- NbLi5Si2O9 (space group P1, no. 1): G0W0@r2SCAN (with r2SCAN's spin-orbit coupling added) smallest direct bandgap in single-shot GW (G₀W₀) with spin–orbit effects 7.71 eV, calculated minimum direct gap minus fundamental gap from G0W0 with spin-orbit coupling 0.24 eV
- Ti2Nd2O5Se2 (space group C2/m, no. 12): DFT-r2SCAN (remark: 4f levels left out) calculated smallest direct gap 1.02 eV
- SnRbF3 (space group Pmmn, no. 59): r2SCAN+rVV10 magnetic moment per atom 0.00 Bohr magnetons per atom
- Cd2CaI4Br2 (space group Pmmn, no. 59): r2SCAN+rVV10 magnetic moment per atom 0.00 Bohr magnetons per atom
- MgSeO4 (space group Cmcm, no. 63): DFT-r2SCAN mean atomic volume 12.1 Å³/atom
- CoBeF6 (space group R-3, no. 148): DFT-r2SCAN maximum local moment m_max 0.78 Bohr magnetons, net magnetization 0.00 T, E(lowest non-FM order) − E(FM) -2 meV per magnetic atom
- Li2ThCl6 (space group P-31m): DFT-r2SCAN mean atomic volume 24.3 Å³/atom
- ZnK2GeS4 (space group I-4, no. 82): DFT-r2SCAN electronic part of the relative permittivity at the r²SCAN level 4.32
- InZnLi2 (space group F-43m, no. 216): r2SCAN+rVV10 mean atomic volume 16.4 Å³/atom
- ZrIn (space group P4/mmm): DFT-r2SCAN magnetic moment per atom 0.00 Bohr magnetons per atom
- Pb3Sn(CO3)4 (space group R3m): DFT-r2SCAN ρ_calc 6.14 g/cm³, decomposition energy ΔE_d (compound minus competing phases) 60 meV per atom, energy of cohesion 5.26 eV per atom
- ZnBaO2 (space group P3121, no. 152): r2SCAN, of the electrons alone, at long wavelengths optical index n 1.969, optical birefringence 0.012
- RuLi2P2 (space group P4/mbm, no. 127): DFT-r2SCAN (remark: the magnetic order is undecided) maximum local moment m_max 0.19 Bohr magnetons, net magnetization 0.00 T, absolute spin polarisation at the Fermi level 0.0 %, E(lowest non-FM order) − E(FM) -2 meV per magnetic atom
- Th2CN (space group I41/amd, no. 141): DFT-r2SCAN calculated VBM–CBM gap 0.00 eV
- IrThSb (space group F-43m, no. 216): r2SCAN+rVV10 magnetic moment per atom 0.00 Bohr magnetons per atom
- FeRh2Zn (space group Fm-3m): DFT-PBEsol phonon contribution to the resistivity at T = 300 K along the best-conducting axis 7.79 μΩ-cm, mean spin polarisation of the phonon-limited current 48 %, unsigned mean current spin polarisation with phonon scattering alone 48 %, largest phonon-limited transport spin polarisation along any direction 48 %